Calculated properties

Pd4CaP3 (112) surface (P4/mmm) by r²SCAN → E_surf 0.83 J/m²
ZrSiSe (P4/nmm) by r²SCAN → compression modulus 80 GPa [experimental value: bulk modulus = 80 GPa (tetragonal P4/nmm, 298 K, Birch-Murnaghan fit, B0' = 16, high-pressure synchrotron XRD)]
AlIrSc (001) surface (Pnma) by r²SCAN → E_surf 1.80 J/m²
SrCe2Cu4Ge4 (Immm) by r2SCAN+rVV10 → theoretical density 7.29 g/cc, signed distance to the hull of all other phases (positive above) 47 meV atom⁻¹, cohesive energy (E_coh) 4.49 eV/atom, D(EF) 0.74 per eV per atom
gamma-Ta2Ba4O9 (P63/m) by r²SCAN → energy of the self-trapped hole level above the valence band maximum 2.38 eV, self-trapping energy for holes 0.87 eV
AuCa3 (Pnma) by r²SCAN → net magnetization 0.00 Bohr magnetons per atom
Pd2Ge (I4/mmm) by RPA on RPBE's orbitals, for r2SCAN's lowest face → γ_RPA 1.21 J/m²
Pb4TeCl6 (Imm2) by r2SCAN+rVV10 → theoretical density 6.43 g/cc, signed distance to the hull of all other phases (positive above) 36 meV atom⁻¹, cohesive energy (E_coh) 3.32 eV/atom
GdRu2Si (Cmcm) by r²SCAN (remark: the magnetic order is undecided) → net magnetization 1.68 Bohr magnetons per atom
ZnAg2GeTeS3 (Cm) by r2SCAN+rVV10 → theoretical density 5.22 g/cc, signed distance to the hull of all other phases (positive above) 70 meV atom⁻¹, cohesive energy (E_coh) 3.33 eV/atom
CrCuTeO6 (P312) by r2SCAN+U → theoretical density 5.98 g/cc, signed distance to the hull of all other phases (positive above) 88 meV atom⁻¹, D(EF) 0.37 per eV per atom
BeGa2GeN4 (I-42m) by HSE → calculated minimum vertical gap between the valence and conduction bands 3.85 eV, calculated energy gap including spin-orbit interaction 3.84 eV
Ti8N5 (P-4m2), isolated Zn impurity by r²SCAN → ΔH_sol(Zn) 1.77 eV, solution enthalpy ΔH_sol of Zn at the solid solubility limit 2.11 eV, relaxation volume of the Zn solute -0.2 Å3
Ag2ZnGeTe4 (I-4) by r²SCAN → theoretical density 5.88 g/cc, signed distance to the hull of all other phases (positive above) -11 meV atom⁻¹, cohesive energy (E_coh) 2.74 eV/atom
ordered Hf0.5Zr0.5Zn (331) surface (Fm-3m) by r²SCAN → E_surf 2.00 J/m²
La9As5O5 (P4/n) by r2SCAN+rVV10 → enthalpy of formation -2.57 eV/atom